We ran Stillinger-Weber (force field) on Zn4SeSTe2 in P3m1 (1 + 1 superlattice) and found that its incompressibility is 87 GPa.
When Mg₃In₃Ge₂ in Pm is calculated with r2SCAN+D3(BJ) (remark: doubtful: it includes the strain energy of another functional's geometry), the E_f is -0.06 eV per atom.
When Cs2CdPbBr3Cl3 in R-3m (2 + 2 superlattice) is calculated with GGA-PBE (remark: doubtful), the effective mass of electrons is 0.30 m0.
We ran DFT-LDA on Sb₂FeGaO₆ in R3 (remark: not the ground state) and found that its max. atomic spin moment ms is 4.066 Bohr magnetons.